Calculated properties

compound  symmetry  functional  remark  electronic density of states near the Fermi level (within about 0.4 eV) [states/eV per atom]
Cl1 N1 U1  P4/nmm  PBEsol+U+SOC  doubtful  0.011